Computed values

With r²SCAN, we obtain for Ti4WIr3 [I4/mmm] a bulk resistivity at room temperature of 33 micro-ohm cm.